DFT results

| Crystal | Symmetry | System | Functional | Result |
|---|---|---|---|---|
| Ni1 Pd1 Si4 | #166 | - | TPSS | volume 15 Å^3/atom |
| Ir7 Sn1 | #225 | - | r²SCAN | volume 15 Å^3/atom |
| Ag1 Ga1 Mg2 O4 | #121 | +2.25% shear deformation between [001] and [100] | PET-OMAD-S (machine-learned potential) | lowest ω_opt(Γ) (< 0 if imaginary) 80.64 cm^-1 |
| C4 Hf1 Nb1 W2 | #25 | - | PBEsol | ΔHf -0.4 eV/atom |
| ordered TiGa0.2Al0.8 | #123 | - | r2SCAN+rVV10 | theoretical E_gap 0.0 eV |
| Ga1 Hf2 In3 Pd6 | #65 | - | HSE06 | theoretical E_gap 0.0 eV |
| Cd2 Cs2 Li2 Se1 Te3 | #5 | - | r2SCAN+D3(BJ)-ATM | static εr 10 |
| W2GaC | R3m | -1.2% biaxial strain in the (0001) plane | HSE06 | average DOS within approximately ±0.2 eV of the Fermi level 0.461 states/eV per atom; ⟨vF⟩ 5.352 10⁵ m/s; strain energy Es 3.482 meV/atom; average in-plane normal stress (+ tensile, − compressive) -3.109 GPa |